Simulation summary

At the r2SCAN level, tetragonal Y2Ir4Ga3Al (P-4m2) shows a n(Y 4d) per atom summed over filled states of 1.8, an Y 4d-band center vs. EF (occupied states) of -2.92 eV, a n(Ir 5d) per atom summed over filled states of 8.1, an Ir 5d-band center vs. EF (occupied states) of -2.73 eV, a n(Ga 4s) per atom summed over filled states of 1.1 and a Ga 4s-band center vs. EF (occupied states) of -7.41 eV. At the r2SCAN level, orthorhombic La12Si5Bi (Immm) shows a N(EF) of 0.68 per eV per atom. At the r2SCAN level, rhombohedral Ca3Rh8In (R3m) shows a bulk elastic modulus of 148 GPa. According to r2SCAN+rVV10, BiHfTe (R-3m) has a Hf NQCC (absolute value) of 976 MHz, a highest zero-field quadrupole resonance frequency of the Hf nuclei of 209 MHz, an EFG Vzz (Te) of -2.86 ×10²¹ V/m² and a quadrupole asymmetry parameter for tellurium of 0.00. According to r2SCAN, tetragonal CoPd4Cu (P4/mmm) has an average Bader volume of Co of 10.7 Å3, an average Bader volume of Pd of 15.3 Å3 and an average Bader volume of Cu of 10.9 Å3. According to r2SCAN, tetragonal PtCuAu2 (P4mm) has a reflectance at 450 nm of 56 %, a reflectance at 550 nm of 63 %, a reflectance at 633 nm of 66 % and a reflectance at 650 nm of 67 %. According to r2SCAN, tetragonal La2Rh4InSn3 (P-4m2) has a nearest-neighbour Rh–Sn distance of 2.58 angstrom, a nearest-neighbour Rh–In distance of 2.68 angstrom and a nearest-neighbour La–Rh distance of 3.43 angstrom. According to r2SCAN, tetragonal Sr5Cu3 (I4/mcm) has a N(EF) of 0.54 per eV per atom. According to r2SCAN shifted to the HSE06 gap, CsC10 (Im-3) has a refractive index in the long-wavelength limit of 3.53, an ion-clamped dielectric constant of 12.5, a real refractive index (589 nm) of 3.16, a direct optical absorption onset E_onset at 1 μm⁻¹ of 0.90 eV, a calculated onset energy in excess of the band gap Eg of 0.00 eV and a direct optical absorption onset E_onset at 10 μm⁻¹ of 0.94 eV. At the r2SCAN level, Cs3KZn2Sn2 (Pm) shows a mh* (∥ a) of 1.2 m0, a hole effective mass along the b axis of 1.6 m0 and a hole effective mass perpendicular to the ab plane of 5.6 m0. According to r2SCAN, Re2Co21B6 (Fm-3m) has a n(Re 5d) per atom summed over filled states of 5.9, a Re 5d-band center vs. EF (occupied states) of -3.79 eV, a n(Co 3d) per atom summed over filled states of 7.8, a Co 3d-band center vs. EF (occupied states) of -2.66 eV, a n(B 2p) per atom summed over filled states of 2.8 and a B 2p-band center vs. EF (occupied states) of -4.83 eV. At the r2SCAN level, orthorhombic LaZn4 (Cmcm) shows an intraband plasma frequency of 3.82 eV, an RMS Fermi velocity of 4.59 ×10⁵ m/s, a ρ0 × λ of 17.3 ×10⁻¹⁶ Ω m², a plasma frequency along the direction where it is lowest of 3.54 eV, a maximum plasma frequency of 4.28 eV and a ρλ product along the best axis of 14.0 ×10⁻¹⁶ Ω m².